Simulation summary

When triclinic GeSeTe (P1, no. 1) is calculated with HSE06+D3(BJ), the calculated smallest direct gap is 0.694 eV. When tetragonal RuRh2Ga3 (P4/mmm, no. 123) is calculated with DFT (PBEsol), the density of states within about 0.2 eV of the Fermi level is 0.305 states/eV per atom. We ran MACE-MPA-0 (machine-learned potential) on orthorhombic gallium vanadate (GaVO4) (Cmcm, no. 63) and found that its volume is 12.3 Å³ per atom. When monoclinic AsS3F (Pc, no. 7) is calculated with HSE06+D3, the mean distance from the As site to its first shell of neighbours is 1.742 Å. When tetragonal SnNi4S4 (I-42m, no. 121) is calculated with r2SCAN meta-GGA, the density is 5.423 g/cm³, the mean distance to the nearest neighbour is 2.257 Å, the lattice constant a is 5.200 Å, the lattice constant c is 10.91 Å and the mean distance from the Sn site to its 10 nearest neighbours is 2.561 Å. When Fe5B2Si (I4/mcm) (at 12 GPa) is calculated with PET-OMat-S (machine-learned potential), the volume is 9.2 Å³ per atom. We ran MACE-MPA-0 (machine-learned potential) on orthorhombic Ca2Pt2Zn (Immm, no. 71) and found that its formation energy is -0.90 eV per atom. When cubic Rb2AgNiF6 (Fm-3m, no. 225) is calculated with WC, the net magnetic moment is 0.10 μB per atom.